Calculated properties

| formula | case | functional | remark | result |
|---|---|---|---|---|
| the gas-phase dissociative ionization e⁻ + WF5(NHtBu) → WF5⁺ + NHtBu + 2 e⁻ | - | B2GP-PLYP-D3(BJ)//ωB97X-D3(BJ) | not checked against measurements | 0 K thermochemical limit for the reaction 12.48 eV |
| polar orthorhombic (Pca21) ZrO2 with Ce on 6.25% of the cation sites | (111) film at -1% biaxial strain, one quasi-random Zr30Ce2O64 cell, uniform polarization reversal through the tetragonal structure | LDA | the same calculation in r2SCAN+rVV10 missed its lab check; real films switch at far lower fields | intrinsic coercive field from the maximum slope of the switching path, forward 9.1 MV/cm; Ec,int from the path's maximum slope, backward direction 8.0 MV/cm |